Task: estimate the DFT-r2SCAN result for PtCrTiO6 (P42nm).
Answer: net magnetization 0.25 T and DOS spin polarization at EF 100 %

Q: What does DFT-r2SCAN give for the Mg-Ag-Zn compound Mg₂Ag₃Zn (Cmmm)?
A: The optical absorption per unit volume of a small spherical particle in water between 400 and 700 nm is 16 μm²/μm³ and the optical absorption per unit volume of a small spherical particle in water between 700 and 1350 nm is 1.8 μm²/μm³.

Q: What does r2SCAN+rVV10 give for RbPTeSe₃ (C2/m)?
A: The interband ε2 at 0.5 eV is 4.2, the interband ε2 at 0.75 eV is 3.4, the interband ε2 at 1 eV is 2.8, the interband ε2 at 1.25 eV is 1.9, the interband ε2 at 1.5 eV is 1.7 and the interband ε2 at 2 eV is 1.1.

Task: estimate the r2SCAN+rVV10 result for C10H12IN5O3 (P21).
Answer: closest C–I contact distance 2.07 Å

Q: What does DFT-r2SCAN give for the Au-Ga-Sn compound Au₇Ga₃Sn (C2/m)?
A: The density of states at the Fermi energy including spin-orbit interaction is 0.31 per eV per atom.

Q: What does DFT-HSE06 give for Li3Tm3ZrSe8 (R-3m) (remark: 4f levels left out)?
A: The computed E_gap is 2.00 eV.

Q: What does DFT-r2SCAN give for the La-Y-Au compound LaYAu₄ (C2/m)?
A: The ρλ figure of merit along the worst transport axis is 17.5 ×10⁻¹⁶ Ω m².

Task: estimate the DFT-r2SCAN result for palladium aluminum silicide (Pd₈AlSi₂) (C2/m).
Answer: bulk elastic modulus 171 GPa